First-principles data

rock-salt MgO co-substituted on the Mg site by 1 Zr and 2 Li in 16 formula units (lowest arrangement found, stress-free, space group Cm, pseudocubic axes a ≤ b ≤ c) was studied in PBEsol on r2SCAN+rVV10 geometries (remark: not checked against measurements), where its mean Z*aa(Mg) equals 1.99 e, its ⟨Z*bb⟩ of Mg equals 1.99 e, its average c-axis Born charge of magnesium equals 1.97 e, its mean Z*aa(Li) equals 1.07 e, its ⟨Z*bb⟩ of Li equals 1.08 e and its average c-axis Born charge of lithium equals 1.17 e.